Simulation summary

Calculations on β-cristobalite SiO2 [I-42d] (+2% uniaxial strain along [001], other dimensions held) with DFT (PBEsol) yield an average nearest-neighbour interatomic distance of 1.622 Å, a shortest O–neighbor distance in the first coordination shell of 1.622 Å and a maximum first-shell bond length around oxygen of 1.622 Å.
Calculations on Ag₂PtCl₆ [Fm3̄m] (in the K₂PtCl₆ lattice) with r2SCAN meta-GGA yield an average nearest-neighbour interatomic distance of 2.578 Å and an average Ag-site bond length (12 nearest neighbors) of 3.461 Å.
Calculations on Pb₂MgS₂Se [P3̄m1] (in the Pb₂CdS₂Se lattice) with DFT (PBEsol) yield an average nearest-neighbour interatomic distance of 2.858 Å and an average Mg-site bond length (6 nearest neighbors) of 2.725 Å.
With DFT (PBEsol), we obtain for rock-salt PbTe [Fm-3m] (+2.25% biaxial strain in the (001) plane, other dimensions held) an average nearest-neighbour interatomic distance of 3.221 Å, a shortest Te–neighbor distance in the first coordination shell of 3.221 Å and a maximum first-shell bond length around tellurium of 3.294 Å.
Calculations on NaTaN₂ [R3̄m] (-2.4% biaxial strain in (112̄0), no Poisson relaxation) with r2SCAN meta-GGA yield an average nearest-neighbour interatomic distance of 2.161 Å, a shortest N–neighbor distance in the first coordination shell of 2.078 Å and a maximum first-shell bond length around nitrogen of 2.099 Å.
Calculations on rock-salt YSe [Fm-3m] (+2% biaxial strain in the (001) plane, other dimensions held) with DFT (PBEsol) yield an average nearest-neighbour interatomic distance of 2.845 Å, a shortest Se–neighbor distance in the first coordination shell of 2.845 Å and a maximum first-shell bond length around selenium of 2.901 Å.
Calculations on CaGaSiH [P3m1] (biaxially strained by +3% in the (0001) plane) with DFT (PBEsol) (remark: doubtful) yield an average nearest-neighbour interatomic distance of 2.096 Å and a strain perpendicular to the (0001) plane of -1.995 %.
With DFT (PBEsol), we obtain for ordered In₀.₂₅Al₀.₇₅P [P4̄3m] (in the InAl₃As₄ lattice) an average nearest-neighbour interatomic distance of 2.487 Å and an average P-site bond length (4 nearest neighbors) of 2.503 Å.
With DFT (PBEsol), we obtain for RhPtTi₂ [P4/mmm] (in the RhPtAl₂ lattice) an average nearest-neighbour interatomic distance of 2.607 Å and an average Ti-site bond length (14 nearest neighbors) of 2.790 Å.
Calculations on Rb3As [P63/mmc] (on the lattice of K3As) with DFT (PBEsol) yield an average nearest-neighbour interatomic distance of 3.355 Å and an average distance from the Rb site to its first coordination shell of 3.652 Å.
With DFT (PBEsol), we obtain for rhombohedral Al₄C₃ (-2.4% biaxial strain in (0001), no Poisson relaxation) an average nearest-neighbour interatomic distance of 1.942 Å, a shortest Al–neighbor distance in the first coordination shell of 1.910 Å and a maximum first-shell bond length around aluminum of 2.176 Å.
With DFT (PBEsol), we obtain for Hf₂RuC [P6₃/mmc] (in the Ti₂RuC lattice) an average nearest-neighbour interatomic distance of 2.255 Å and an average Hf-site bond length (3 nearest neighbors) of 2.140 Å.